{"compound": "Zn₂₄NbV₁₅O₆₄", "space_group": "Cm", "method": "r2SCAN", "volume [Å³/atom]": 11}